Within RPBE on rescaled rev-vdW-DF2 geometries, the Mo_Cu defect 3.7 Å below the Cu(110) surface (remark: the same calculation in rev-vdW-DF2 missed its lab check on pure metals) is found to have a ΔE_sub (Mo from Mo(s), Cu to Cu(s)) of 1.73 eV.